DFT results

| formula | space group | system | functional | remark | result |
|---|---|---|---|---|---|
| Ga2MgSr | R3m | - | PBEsol | - | cell volume per atom 25.4 Å3/atom |
| ordered Ba0.5Sr0.5Mg | P4/mmm | - | HSE06 | - | cell volume per atom 39.8 Å3/atom |
| GaInZnS4 | I-4 | with the lattice vectors of ZnInGaSe4 | BEEF-vdW | - | lowest q = 0 optical phonon frequency ν_opt (minus sign if imaginary) 80.57 cm^-1 |
| ordered Sn0.125Si0.875 | Amm2 | +1.5% uniaxial strain parallel to [001] | r2SCAN | - | calculated minimum direct band gap 0.569 eV |
| rhombohedral KNbO3 | R3m | +2% biaxial strain in the (11-20) plane, other dimensions held | GW (G0W0 from HSE06) | - | calculated band-gap energy 4.45 eV |
| P4Se3 | Pnma | - | r²SCAN+D3(BJ) | - | calculated band-gap energy 1.79 eV |
| InPdCa2 | P4/mmm | - | LDA | doubtful | mean magnitude of the group velocity on the Fermi surface 6.702 10⁵ m/s |
| β-gallium sesquioxide | - | +1% uniaxial strain parallel to [010] | PET-MAD-S 1.6 (machine-learned potential) | - | strain energy Es 0.819 meV per atom; axial stress under uniaxial loading (tensile positive) 2.552 GPa |